Simulation summary

| crystal | space group | method | calculated energy band gap [eV] |
|---|---|---|---|
| Pb2BiTaO6 | C2/m | HSE06@PBE | 2.7 |